Relaxed structures from a DFT study of these cases:
- tetrakis(dimethylamido)hafnium adsorbed on a full inhibitor layer of pentanenitrile (bound by BuCN → C5H8N* + ½ H2; 2.7 per nm²) on bare W(110)
- the reaction Hf(NMe2)4 → C8H23HfN4* + H* (by C-H scission; Hf(NMe2)4 = tetrakis(dimethylamido)hafnium) at a full inhibitor layer of pentanenitrile (bound by BuCN → C5H8N* + ½ H2; 2.7 per nm²) on bare W(110)
- the reaction [C5H8N]* + Hf(NMe2)4 → NMe2* + [C5H8N]Hf(NMe2)3* (Hf(NMe2)4 = tetrakis(dimethylamido)hafnium) at a full inhibitor layer of pentanenitrile (bound by BuCN → C5H8N* + ½ H2; 2.7 per nm²) on bare W(110)
- the reaction Hf(NMe2)4 → Hf(NMe2)3* + NMe2* (Hf(NMe2)4 = tetrakis(dimethylamido)hafnium) at a full inhibitor layer of pentanenitrile (bound by BuCN → C5H8N* + ½ H2; 2.7 per nm²) on bare W(110)
- tetrakis(dimethylamido)hafnium adsorbed on a full inhibitor layer of pentanenitrile (bound by BuCN → C5H8N* + ½ H2; 2.7 per nm²), less one molecule per cell, on bare W(110)
- the reaction Hf(NMe2)4 → C8H23HfN4* + H* (by C-H scission; Hf(NMe2)4 = tetrakis(dimethylamido)hafnium) at a full inhibitor layer of pentanenitrile (bound by BuCN → C5H8N* + ½ H2; 2.7 per nm²), less one molecule per cell, on bare W(110)

They can include metastable forms and reference structures, such as a clean host or a free molecule. Learned potentials proposed many of the starting structures, and made any amorphous part.

A slab (C28H56HfN8W84), relaxed in r2SCAN+rVV10 with the first 42 atoms held:
177
Lattice="12.9382 0 0 -5.9863 11.47 0 0 0 30" pbc="T T F"
W 3.862 0.273 6
W 11.586 0.819 6
W 6.373 1.365 6
W 1.159 1.912 6
W 8.883 2.458 6
W 3.669 3.004 6
W -1.545 3.55 6
W 6.179 4.096 6
W 0.965 4.643 6
W 8.69 5.189 6
W 3.476 5.735 6
W -1.738 6.281 6
W 5.986 6.827 6
W 0.772 7.374 6
W 8.497 7.92 6
W 3.283 8.466 6
W -1.931 9.012 6
W 5.793 9.558 6
W 0.579 10.104 6
W -4.635 10.651 6
W 3.09 11.197 6
W 0 0 8.235
W 7.724 0.546 8.235
W 2.51 1.092 8.235
W 10.235 1.639 8.235
W 5.021 2.185 8.235
W -0.193 2.731 8.235
W 7.531 3.277 8.235
W 2.317 3.823 8.235
W 10.042 4.37 8.235
W 4.828 4.916 8.235
W -0.386 5.462 8.235
W 7.338 6.008 8.235
W 2.124 6.554 8.235
W -3.09 7.101 8.235
W 4.635 7.647 8.235
W -0.579 8.193 8.235
W 7.145 8.739 8.235
W 1.931 9.285 8.235
W -3.283 9.832 8.235
W 4.441 10.378 8.235
W -0.772 10.924 8.235
W 6.373 1.35 10.449
W -1.763 6.263 10.419
W 3.869 0.27 10.492
W 11.598 0.817 10.487
W 1.157 1.917 10.517
W 8.887 2.481 10.478
W 3.679 3.004 10.47
W -1.537 3.552 10.48
W 6.182 4.095 10.467
W 0.942 4.637 10.465
W 8.687 5.205 10.461
W 3.466 5.733 10.518
W 5.975 6.835 10.495
W 0.77 7.376 10.472
W 8.5 7.93 10.476
W 3.29 8.477 10.48
W -1.917 9.014 10.484
W 5.807 9.551 10.456
W 0.592 10.123 10.474
W -4.63 10.637 10.454
W 3.092 11.197 10.472
W 7.701 0.578 12.644
W 2.483 1.074 12.615
W 10.202 1.689 12.61
W 5.047 2.217 12.624
W 7.545 3.323 12.59
W -0.441 5.476 12.596
W 7.357 5.988 12.63
W -3.021 7.069 12.623
W -0.558 8.216 12.583
W 7.169 8.798 12.647
W 4.484 10.352 12.597
W 2.291 3.851 12.723
W 4.827 4.941 12.742
W 2.12 6.645 12.659
W 1.917 9.283 12.677
W -3.244 9.831 12.729
W 0 0.029 12.755
W -0.202 2.704 12.767
W 10.053 4.366 12.819
W 4.634 7.564 12.804
W -0.817 10.886 12.78
N 3.364 2.354 13.918
N 1.254 5.309 13.902
N 8.132 7.325 13.908
N 2.774 10.625 13.923
C 9.533 0.289 14.112
C 3.986 3.561 14.215
C 0.449 4.227 14.248
C -3.981 8.395 14.2
H 5.891 0.189 14.428
H 5.129 8.519 14.437
H -0.684 1.943 14.811
C -2.027 10.388 14.785
C -0.314 0.877 14.854
C 4.973 6.211 14.85
H 5.979 5.811 15.033
H -2.95 10.951 14.976
C 10.313 4.37 15.064
H 10.498 3.292 15.179
C 5.005 7.684 15.242
H -1.406 8.341 15.213
C -0.887 11.29 15.208
H 1.762 1.443 15.347
H -1.277 6.072 15.388
C 10.06 0.569 15.503
H 8.192 4.046 15.469
H 5.618 10.534 15.512
H 4.75 0.775 15.604
H 2.981 5.813 15.593
C -3.503 8.56 15.63
C -2.087 9.107 15.618
C 11.517 0.145 15.68
H 9.966 1.634 15.734
C 4.09 3.969 15.668
C -0.084 4.29 15.677
H 8.707 5.695 15.746
C 0.92 0.893 15.765
C 9.025 4.655 15.84
C -1.425 5.047 15.76
C 4.005 5.483 15.793
H 5.899 7.925 15.828
H 4.106 7.979 15.783
H -0.232 10.784 15.922
H 0.892 8.302 15.978
H -4.741 11.335 15.951
H -0.217 3.293 16.099
H 5.053 3.618 16.066
H 9.434 0.036 16.231
H 3.3 3.479 16.249
H -3.556 7.599 16.151
H -4.16 9.257 16.168
H 0.658 4.813 16.294
H 7.778 1.861 16.433
H 2.025 9.591 16.389
H -1.752 9.316 16.639
H 11.749 0.298 16.745
H 0.689 1.328 16.749
H -1.652 5.147 16.833
H 4.242 5.768 16.828
C 1.486 8.735 16.8
H 9.148 4.434 16.912
H 6.132 1.582 17.007
H 2.222 7.968 17.092
C 7.146 1.83 17.332
H 7.118 2.852 17.742
H -0.74 7.537 17.756
H -3.277 11.059 17.832
N 0.665 9.125 17.923
H 9.669 1.391 18.153
N 7.619 0.873 18.314
H 3.67 1.866 18.252
C -0.043 7.987 18.48
H -2.56 9.677 18.678
H 0.653 7.196 18.801
C -2.76 10.748 18.754
C 8.875 1.289 18.906
N 4.448 0.023 18.96
Hf 0.402 10.855 18.969
C 4.169 1.436 19.136
H 5.09 2.004 19.301
H 8.78 2.266 19.405
H -0.625 8.278 19.364
H -3.465 10.896 19.586
H 9.207 0.563 19.65
H 3.51 1.613 19.999
H 2.448 9.087 20.266
N 0.957 10.434 20.88
C 2.033 9.514 21.184
H 2.854 10.01 21.723
H 5.541 0.2 21.835
H 1.69 8.679 21.814
C 0.374 10.991 22.082
H 7.101 0.086 22.668
H -0.029 10.206 22.741

A slab (C28H56HfN8W84), relaxed in r2SCAN+rVV10 with the first 42 atoms held:
177
Lattice="12.9382 0 0 -5.9863 11.47 0 0 0 30" pbc="T T F"
W 3.862 0.273 6
W 11.586 0.819 6
W 6.373 1.365 6
W 1.159 1.912 6
W 8.883 2.458 6
W 3.669 3.004 6
W -1.545 3.55 6
W 6.179 4.096 6
W 0.965 4.643 6
W 8.69 5.189 6
W 3.476 5.735 6
W -1.738 6.281 6
W 5.986 6.827 6
W 0.772 7.374 6
W 8.497 7.92 6
W 3.283 8.466 6
W -1.931 9.012 6
W 5.793 9.558 6
W 0.579 10.104 6
W -4.635 10.651 6
W 3.09 11.197 6
W 0 0 8.235
W 7.724 0.546 8.235
W 2.51 1.092 8.235
W 10.235 1.639 8.235
W 5.021 2.185 8.235
W -0.193 2.731 8.235
W 7.531 3.277 8.235
W 2.317 3.823 8.235
W 10.042 4.37 8.235
W 4.828 4.916 8.235
W -0.386 5.462 8.235
W 7.338 6.008 8.235
W 2.124 6.554 8.235
W -3.09 7.101 8.235
W 4.635 7.647 8.235
W -0.579 8.193 8.235
W 7.145 8.739 8.235
W 1.931 9.285 8.235
W -3.283 9.832 8.235
W 4.441 10.378 8.235
W -0.772 10.924 8.235
W 6.373 1.35 10.449
W -1.763 6.262 10.419
W 3.869 0.27 10.492
W 11.598 0.817 10.487
W 1.157 1.917 10.518
W 8.887 2.48 10.478
W 3.679 3.004 10.47
W -1.537 3.552 10.479
W 6.183 4.095 10.467
W 0.943 4.636 10.465
W 8.688 5.205 10.461
W 3.466 5.732 10.517
W 5.975 6.835 10.495
W 0.769 7.376 10.471
W 8.5 7.931 10.476
W 3.29 8.476 10.48
W -1.917 9.014 10.484
W 5.807 9.551 10.457
W 0.592 10.124 10.473
W -4.63 10.637 10.454
W 3.092 11.197 10.471
W 7.7 0.579 12.643
W 2.483 1.074 12.616
W 10.202 1.689 12.609
W 5.047 2.218 12.626
W 7.545 3.323 12.59
W -0.442 5.475 12.595
W 7.358 5.988 12.631
W -3.022 7.069 12.622
W -0.559 8.216 12.582
W 7.169 8.797 12.647
W 4.483 10.351 12.597
W 2.292 3.851 12.723
W 4.826 4.942 12.744
W 2.119 6.645 12.659
W 1.916 9.284 12.676
W -3.244 9.831 12.728
W -0.001 0.029 12.756
W -0.201 2.704 12.768
W 10.053 4.366 12.818
W 4.633 7.564 12.801
W -0.817 10.886 12.779
N 3.363 2.354 13.92
N 1.254 5.309 13.9
N 8.132 7.325 13.91
N 2.771 10.622 13.925
C 9.53 0.287 14.11
C 3.983 3.562 14.218
C 0.45 4.226 14.248
C -3.981 8.395 14.2
H 5.904 0.17 14.433
H 5.123 8.519 14.438
H -0.684 1.945 14.811
C -2.024 10.388 14.786
C -0.317 0.878 14.854
C 4.969 6.21 14.85
H 5.972 5.804 15.034
H -2.947 10.951 14.977
C 10.316 4.367 15.063
H 10.505 3.29 15.179
C 5.012 7.683 15.243
H -1.402 8.342 15.21
C -0.884 11.291 15.21
H 1.759 1.441 15.348
H -1.278 6.072 15.385
C 10.055 0.572 15.501
H 8.196 4.032 15.47
H 5.614 10.538 15.515
H 4.756 0.783 15.591
H 2.974 5.82 15.588
C -3.499 8.558 15.63
C -2.083 9.107 15.617
C 11.513 0.149 15.68
H 9.96 1.637 15.73
C 4.079 3.972 15.671
C -0.082 4.292 15.677
H 8.701 5.685 15.741
C 0.917 0.892 15.765
C 9.026 4.648 15.838
C -1.425 5.048 15.758
C 3.996 5.487 15.792
H 5.914 7.921 15.818
H 4.121 7.981 15.796
H -0.237 10.789 15.935
H 0.898 8.312 15.993
H -4.745 11.335 15.952
H -0.215 3.296 16.101
H 5.036 3.62 16.078
H -3.55 7.595 16.148
H 9.43 0.039 16.229
H 3.281 3.486 16.245
H -4.155 9.253 16.171
H 0.659 4.817 16.292
H 7.733 1.859 16.416
H 2.035 9.596 16.415
H -1.747 9.313 16.638
H 11.743 0.304 16.745
H 0.686 1.327 16.749
H -1.652 5.149 16.831
H 4.23 5.773 16.828
C 1.488 8.743 16.821
H 9.151 4.43 16.911
H 6.104 1.603 17.05
H 2.218 7.972 17.12
C 7.133 1.839 17.337
H 7.133 2.862 17.745
H -0.747 7.554 17.767
H -3.263 11.19 17.821
N 0.66 9.139 17.936
H 9.67 1.412 18.109
N 7.627 0.879 18.306
H 3.75 1.96 18.379
C -0.057 8.007 18.495
H -2.59 9.752 18.606
C -2.762 10.823 18.731
H 0.632 7.217 18.831
C 8.892 1.294 18.877
N 4.465 0.053 18.979
Hf 0.411 10.869 18.983
C 4.229 1.461 19.237
H 5.169 1.987 19.438
H 8.802 2.263 19.392
H -0.65 8.309 19.369
H 9.245 0.56 19.604
H -3.469 10.952 19.564
H 3.574 1.609 20.109
H 2.444 9.088 20.296
N 0.968 10.457 20.896
C 2.025 9.518 21.21
H 5.561 0.244 21.836
H 1.66 8.687 21.833
H 2.847 9.999 21.762
C 0.374 11.015 22.092
H 7.101 0.087 22.698
H -0.061 10.233 22.734

A slab (C28H56HfN8W84), relaxed in r2SCAN+rVV10 with the first 42 atoms held:
177
Lattice="12.9382 0 0 -5.9863 11.47 0 0 0 30" pbc="T T F"
W 3.862 0.273 6
W 11.586 0.819 6
W 6.373 1.365 6
W 1.159 1.912 6
W 8.883 2.458 6
W 3.669 3.004 6
W -1.545 3.55 6
W 6.179 4.096 6
W 0.965 4.643 6
W 8.69 5.189 6
W 3.476 5.735 6
W -1.738 6.281 6
W 5.986 6.827 6
W 0.772 7.374 6
W 8.497 7.92 6
W 3.283 8.466 6
W -1.931 9.012 6
W 5.793 9.558 6
W 0.579 10.104 6
W -4.635 10.651 6
W 3.09 11.197 6
W 0 0 8.235
W 7.724 0.546 8.235
W 2.51 1.092 8.235
W 10.235 1.639 8.235
W 5.021 2.185 8.235
W -0.193 2.731 8.235
W 7.531 3.277 8.235
W 2.317 3.823 8.235
W 10.042 4.37 8.235
W 4.828 4.916 8.235
W -0.386 5.462 8.235
W 7.338 6.008 8.235
W 2.124 6.554 8.235
W -3.09 7.101 8.235
W 4.635 7.647 8.235
W -0.579 8.193 8.235
W 7.145 8.739 8.235
W 1.931 9.285 8.235
W -3.283 9.832 8.235
W 4.441 10.378 8.235
W -0.772 10.924 8.235
W 6.375 1.351 10.45
W -1.761 6.266 10.423
W 3.871 0.269 10.49
W 11.597 0.817 10.486
W 1.157 1.914 10.515
W 8.887 2.481 10.478
W 3.677 3.006 10.47
W -1.537 3.554 10.481
W 6.181 4.095 10.467
W 0.944 4.635 10.461
W 8.688 5.205 10.463
W 3.47 5.732 10.509
W 5.974 6.837 10.492
W 0.768 7.372 10.472
W 8.499 7.929 10.474
W 3.29 8.481 10.482
W -1.923 9.013 10.481
W 5.804 9.553 10.454
W 0.595 10.12 10.483
W -4.631 10.637 10.453
W 3.089 11.198 10.472
W 2.483 1.076 12.611
W 10.207 1.691 12.616
W 5.048 2.225 12.628
W 7.542 3.318 12.591
W -0.44 5.463 12.599
W 7.359 5.984 12.629
W 2.127 6.615 12.648
W -3.014 7.071 12.638
W -0.568 8.194 12.602
W 7.173 8.799 12.641
W 4.474 10.354 12.6
W 7.712 0.57 12.652
W 2.28 3.856 12.725
W 4.823 4.946 12.741
W 1.911 9.278 12.698
W -3.234 9.819 12.726
W 0.009 0.025 12.755
W -0.203 2.695 12.762
W 10.046 4.359 12.816
W 4.643 7.574 12.793
W -0.819 10.9 12.756
H 1.046 8.027 13.791
N 3.36 2.352 13.923
N 1.244 5.29 13.926
N 8.124 7.315 13.912
N 2.787 10.66 13.931
C 9.579 0.306 14.136
C 3.975 3.566 14.213
C -4.012 8.404 14.2
C 0.422 4.208 14.253
H 5.856 0.194 14.405
H 5.064 8.522 14.453
H -0.702 1.912 14.816
C -2.119 10.453 14.79
C -0.278 0.87 14.866
C 4.979 6.201 14.851
H 5.974 5.774 15.034
H -2.998 11.08 14.965
C 10.277 4.314 15.078
H 10.466 3.238 15.198
C 5.057 7.672 15.248
C -0.921 11.293 15.184
H 1.758 1.542 15.378
H -1.343 6.03 15.399
H -1.485 8.481 15.438
H 5.682 10.483 15.446
C 10.121 0.506 15.541
H 8.162 3.97 15.485
H 4.764 0.782 15.609
H 2.974 5.822 15.566
C -3.625 8.625 15.647
C 11.583 0.083 15.673
C 4.063 3.977 15.667
C -0.121 4.26 15.678
H 8.654 5.633 15.734
H 6.003 7.908 15.746
C -2.236 9.237 15.71
C 0.941 0.957 15.794
C 8.986 4.598 15.847
C -1.47 5.003 15.773
C 3.993 5.491 15.787
H 1.739 7.709 15.817
H 10.013 1.55 15.854
H 4.217 7.957 15.886
H 2.222 9.509 15.886
H -0.278 10.75 15.879
H -4.67 11.422 16.006
H -0.252 3.259 16.092
H 5.014 3.621 16.083
H -4.35 9.303 16.118
H 3.256 3.498 16.236
H -3.668 7.674 16.191
H 3.542 11.368 16.24
H 6.446 1.842 16.258
H 0.624 4.771 16.303
C 1.649 8.681 16.295
H 11.838 0.179 16.74
H -2.025 9.55 16.745
H 0.67 1.397 16.767
H 4.215 5.78 16.826
H 7.892 1.071 16.894
H 9.111 4.402 16.927
H -1.694 5.094 16.851
H 0.076 6.931 16.989
C 6.994 1.629 17.185
N 0.88 8.85 17.346
H 7.331 2.59 17.599
H 4.302 1.69 17.691
C 0.138 7.667 17.793
H -0.877 7.942 18.081
N 6.201 0.882 18.153
H 10.556 0.636 18.456
C 4.997 1.585 18.536
H 4.555 9.594 18.464
H 0.629 7.214 18.659
Hf 1.028 10.587 18.673
H 5.23 2.599 18.891
H 9.122 1.487 19.053
H 3.154 8.763 19.149
N 2.974 10.865 19.076
C 9.748 0.605 19.198
C 3.775 9.663 19.235
H -1.643 10.077 19.171
H 4.48 1.058 19.339
H 10.209 0.675 20.193
H 4.267 9.633 20.218
C -1.321 9.785 20.182
H -1.664 8.753 20.342
N 0.119 9.902 20.322
H -1.856 10.434 20.888
C 0.589 9.509 21.63
H 1.674 9.612 21.687
H 0.329 8.465 21.854
H 0.147 10.133 22.419

A slab (C28H56HfN8W84), relaxed in r2SCAN+rVV10 with the first 42 atoms held:
177
Lattice="12.9382 0 0 -5.9863 11.47 0 0 0 30" pbc="T T F"
W 3.862 0.273 6
W 11.586 0.819 6
W 6.373 1.365 6
W 1.159 1.912 6
W 8.883 2.458 6
W 3.669 3.004 6
W -1.545 3.55 6
W 6.179 4.096 6
W 0.965 4.643 6
W 8.69 5.189 6
W 3.476 5.735 6
W -1.738 6.281 6
W 5.986 6.827 6
W 0.772 7.374 6
W 8.497 7.92 6
W 3.283 8.466 6
W -1.931 9.012 6
W 5.793 9.558 6
W 0.579 10.104 6
W -4.635 10.651 6
W 3.09 11.197 6
W 0 0 8.235
W 7.724 0.546 8.235
W 2.51 1.092 8.235
W 10.235 1.639 8.235
W 5.021 2.185 8.235
W -0.193 2.731 8.235
W 7.531 3.277 8.235
W 2.317 3.823 8.235
W 10.042 4.37 8.235
W 4.828 4.916 8.235
W -0.386 5.462 8.235
W 7.338 6.008 8.235
W 2.124 6.554 8.235
W -3.09 7.101 8.235
W 4.635 7.647 8.235
W -0.579 8.193 8.235
W 7.145 8.739 8.235
W 1.931 9.285 8.235
W -3.283 9.832 8.235
W 4.441 10.378 8.235
W -0.772 10.924 8.235
W -1.761 6.268 10.422
W 3.874 0.272 10.492
W 11.597 0.819 10.484
W 6.376 1.349 10.451
W 1.159 1.916 10.514
W 8.886 2.483 10.48
W 3.68 3.006 10.47
W -1.537 3.554 10.48
W 6.182 4.097 10.469
W 0.945 4.636 10.462
W 8.689 5.206 10.463
W 3.468 5.732 10.512
W 5.973 6.838 10.492
W 0.768 7.372 10.469
W 8.498 7.93 10.475
W 3.291 8.479 10.479
W -1.919 9.013 10.485
W 5.802 9.553 10.455
W 0.594 10.121 10.482
W -4.63 10.638 10.453
W 3.09 11.199 10.471
W 7.718 0.592 12.645
W 2.487 1.074 12.607
W 10.213 1.698 12.614
W 5.046 2.227 12.626
W 7.545 3.326 12.591
W -0.432 5.478 12.599
W 7.364 5.99 12.631
W 2.123 6.632 12.642
W -3.013 7.083 12.642
W -0.564 8.186 12.597
W 7.168 8.799 12.638
W 4.466 10.363 12.601
W 2.287 3.852 12.726
W 4.828 4.949 12.743
W 1.931 9.269 12.692
W -3.249 9.822 12.72
W 0.006 0.033 12.751
W -0.2 2.703 12.759
W 10.053 4.366 12.818
W 4.632 7.574 12.795
W -0.837 10.908 12.793
H 0.219 9.492 13.749
N 3.363 2.355 13.921
N 1.254 5.31 13.918
N 8.127 7.322 13.917
N 2.783 10.664 13.932
C 9.571 0.315 14.133
C 3.98 3.567 14.214
C 0.443 4.218 14.242
C -4.018 8.417 14.2
H 5.76 0.346 14.399
H 5.086 8.521 14.454
H -0.707 1.921 14.802
C -2.155 10.514 14.799
C -0.283 0.878 14.861
C 4.975 6.203 14.851
H 5.972 5.78 15.031
H -3.04 11.133 14.964
C 10.3 4.337 15.078
H 10.483 3.259 15.192
C 5.047 7.674 15.25
C -0.959 11.356 15.195
H 1.752 1.55 15.379
H -1.3 6.043 15.396
H -1.501 8.551 15.438
H 5.669 10.496 15.445
C 10.113 0.523 15.536
H 8.187 3.997 15.502
H 2.975 5.811 15.576
C -3.641 8.656 15.648
C 11.574 0.097 15.669
H 4.723 0.822 15.67
C 4.074 3.973 15.67
C -0.099 4.256 15.668
H 8.683 5.658 15.75
H 1.761 7.671 15.664
C -2.263 9.294 15.714
C 0.93 0.97 15.795
H 10.007 1.57 15.843
C -1.438 5.016 15.768
C 3.997 5.487 15.792
H 5.981 7.905 15.773
H 2.266 9.457 15.829
H -0.279 10.801 15.842
C 9.015 4.623 15.859
H 4.193 7.961 15.869
H -4.687 11.435 16.019
H -0.246 3.253 16.068
H 5.031 3.62 16.079
H -4.383 9.319 16.113
H 3.273 3.488 16.243
H -3.665 7.708 16.196
C 1.684 8.617 16.196
H 3.532 11.39 16.238
H 0.655 4.743 16.301
H 6.459 1.825 16.358
H 11.829 0.196 16.736
H 0.655 1.418 16.763
H -1.657 5.11 16.847
H 4.222 5.776 16.83
H -2.057 9.607 16.751
H 9.149 4.424 16.936
H 7.934 1.074 16.951
H 0.438 6.707 17.051
C 7.016 1.577 17.271
N 0.921 8.749 17.259
H -0.908 7.738 17.548
H 7.314 2.523 17.745
C 0.163 7.564 17.667
H 4.349 1.576 17.783
H 4.726 9.708 18.138
N 6.25 0.743 18.187
H 10.501 0.728 18.428
C 5.033 1.392 18.623
Hf 1.124 10.444 18.63
H 0.359 7.335 18.717
H 3.434 8.674 18.758
C 3.982 9.605 18.941
N 3.079 10.744 18.979
H 5.249 2.367 19.083
H -1.489 9.802 19.148
C 9.763 0.522 19.215
H 9.059 1.356 19.244
H 4.509 0.781 19.359
H 4.525 9.492 19.889
H 10.298 0.496 20.174
C -1.149 9.525 20.158
H -1.434 8.475 20.311
N 0.283 9.721 20.296
H -1.72 10.14 20.867
C 0.779 9.345 21.6
H 1.856 9.506 21.652
H 0.575 8.287 21.816
H 0.306 9.937 22.396

A slab (C20H32N4W84), relaxed in r2SCAN+rVV10 with the first 42 atoms held:
140
Lattice="12.9382 0 0 -5.9863 11.47 0 0 0 25" pbc="T T F"
W 3.862 0.273 6
W 11.586 0.819 6
W 6.373 1.365 6
W 1.159 1.912 6
W 8.883 2.458 6
W 3.669 3.004 6
W -1.545 3.55 6
W 6.179 4.096 6
W 0.965 4.643 6
W 8.69 5.189 6
W 3.476 5.735 6
W -1.738 6.281 6
W 5.986 6.827 6
W 0.772 7.374 6
W 8.497 7.92 6
W 3.283 8.466 6
W -1.931 9.012 6
W 5.793 9.558 6
W 0.579 10.104 6
W -4.635 10.651 6
W 3.09 11.197 6
W 0 0 8.235
W 7.724 0.546 8.235
W 2.51 1.092 8.235
W 10.235 1.639 8.235
W 5.021 2.185 8.235
W -0.193 2.731 8.235
W 7.531 3.277 8.235
W 2.317 3.823 8.235
W 10.042 4.37 8.235
W 4.828 4.916 8.235
W -0.386 5.462 8.235
W 7.338 6.008 8.235
W 2.124 6.554 8.235
W -3.09 7.101 8.235
W 4.635 7.647 8.235
W -0.579 8.193 8.235
W 7.145 8.739 8.235
W 1.931 9.285 8.235
W -3.283 9.832 8.235
W 4.441 10.378 8.235
W -0.772 10.924 8.235
W 6.372 1.35 10.449
W -1.763 6.264 10.42
W 3.869 0.27 10.494
W 11.597 0.817 10.488
W 1.158 1.915 10.519
W 8.887 2.481 10.477
W 3.679 3.003 10.471
W -1.537 3.552 10.478
W 6.182 4.095 10.467
W 0.944 4.636 10.464
W 8.687 5.206 10.461
W 3.467 5.732 10.517
W 5.975 6.836 10.494
W 0.77 7.375 10.47
W 8.5 7.931 10.476
W 3.29 8.477 10.479
W -1.916 9.014 10.484
W 5.805 9.551 10.457
W 0.592 10.123 10.474
W -4.63 10.636 10.455
W 3.091 11.198 10.471
W 7.701 0.58 12.64
W 2.483 1.07 12.618
W 10.202 1.689 12.61
W 5.048 2.217 12.627
W 7.546 3.326 12.59
W -0.442 5.474 12.594
W 7.358 5.992 12.63
W -3.02 7.072 12.629
W -0.556 8.216 12.582
W 7.169 8.8 12.645
W 4.482 10.352 12.598
W 2.293 3.849 12.723
W 4.826 4.942 12.742
W 2.118 6.643 12.659
W 1.917 9.282 12.675
W -3.231 9.827 12.729
W -0.001 0.03 12.758
W -0.201 2.703 12.765
W 10.053 4.366 12.814
W 4.631 7.567 12.803
W -0.816 10.882 12.786
N 3.367 2.351 13.92
N 1.254 5.306 13.899
N 8.134 7.328 13.909
N 2.766 10.627 13.922
C 9.526 0.291 14.114
C 3.986 3.56 14.216
C 0.446 4.225 14.246
C -3.993 8.41 14.199
H 5.891 0.226 14.415
H 5.077 8.529 14.444
H -0.709 1.954 14.801
C -2.033 10.447 14.827
C -0.328 0.892 14.852
C 4.964 6.214 14.851
H 5.971 5.818 15.034
H -2.897 11.083 15.038
C 10.31 4.352 15.058
H 10.512 3.277 15.17
C 4.992 7.687 15.246
C -0.799 11.239 15.227
H 1.733 1.498 15.347
H -1.294 6.067 15.37
H -1.44 8.424 15.355
C 10.044 0.567 15.512
H 8.201 3.971 15.478
H 5.612 10.545 15.507
H 2.974 5.806 15.59
C -3.568 8.613 15.639
C 11.508 0.155 15.681
C 4.09 3.967 15.669
C -0.091 4.293 15.672
C -1.436 5.046 15.75
H 8.668 5.641 15.73
C -2.161 9.186 15.688
H 4.933 0.692 15.756
C 0.904 0.933 15.766
H 9.928 1.626 15.759
C 9.017 4.612 15.836
C 3.998 5.481 15.792
H 5.896 7.935 15.812
H 4.102 7.97 15.808
H -0.104 10.635 15.811
H -4.734 11.384 15.959
H -0.223 3.297 16.097
H 5.053 3.619 16.066
H -4.264 9.305 16.131
H 9.43 0.005 16.226
H 3.301 3.475 16.249
H -3.625 7.661 16.177
H 0.648 4.817 16.288
H 11.744 0.304 16.744
H 0.661 1.368 16.747
H -1.912 9.428 16.73
H -1.663 5.152 16.822
H 4.232 5.768 16.827
H 9.152 4.411 16.91
